First-principles data

[HSE06] arsenic vacancy near the interface of (110)-oriented GaAs with HfO2, 3.1 Å deep in GaAs, measured from interface 1 (upper (110) face of GaAs against HfO2), 4 Ga neighbours (remark: one site in one model; a metastable level; the defect moves or rebonds away from this site; this method missed its lab check): defect transition level above the valence band of GaAs for charge +1 → 0, without lattice relaxation after the transition = 1.34 eV, lattice relaxation energy following the vertical +1 → 0 transition = 0.55 eV, defect transition level above the valence band of GaAs for charge 0 → +1, without lattice relaxation after the transition = 0.09 eV, lattice relaxation energy following the vertical 0 → +1 transition = 0.70 eV, ΔQ = (Σ m_i ΔR_i²)^½ between charge states +1 and 0 = 6.0 amu^½ Å